DFT results

1. Co2NiPd (#129): PET-OMat-S (machine-learned potential) formation energy per atom 0.0 eV per atom
2. BaCa2Ag2Ga2 (#166): vdW-DF (remark: doubtful: it relaxed to a cell whose proportions differ from the given one's by over 8%) formation energy per atom -0.4 eV per atom
3. Ru3CuAl2 (#156): mBEEF formation energy per atom -0.2 eV per atom
4. Co5Pd (#164): MACE-MPA-0 (machine-learned potential) formation energy per atom 0.1 eV per atom
5. AgBaOH (#129): DFT-LDA (remark: doubtful: it includes the strain energy of another functional's geometry) formation energy per atom -1.3 eV per atom
6. ScAlSi2 (#164): hybrid DFT (HSE06) formation energy per atom -0.4 eV per atom
7. IrCo8 (#139): SOGGA formation energy per atom 0.0 eV per atom
8. VMoB2 (#9): r2SCAN+rVV10 (remark: doubtful: it includes the strain energy of another functional's geometry) formation energy per atom -0.7 eV per atom
9. Cs2Cu2ZrTe4 (#5): SG4 (remark: doubtful: it includes the strain energy of another functional's geometry) formation energy per atom -0.6 eV per atom
10. SrAgO2 (#65): vdW-DF-cx (remark: doubtful: it includes the strain energy of another functional's geometry) formation energy per atom -1.7 eV per atom
11. Lu2CuO4 (#139): hybrid DFT (HSE06) formation energy per atom -2.7 eV per atom
12. BiOF (#156): SevenNet-l3i5+D3(BJ) (machine-learned potential) formation energy per atom -1.6 eV per atom
13. AlInTa2O8 (Cm): hybrid DFT (HSE06) formation energy per atom -2.7 eV per atom
14. Mo4S6TeSe (#6): PET-MAD-S 1.6 (machine-learned potential) (remark: doubtful: it includes the strain energy of another functional's geometry) formation energy per atom -0.9 eV per atom
15. Ca5Bi2OSe (#123): DFT (r2SCAN) formation energy per atom -1.8 eV per atom
16. NiSbO4 (#109): DFT (PBEsol) formation energy per atom -1.2 eV per atom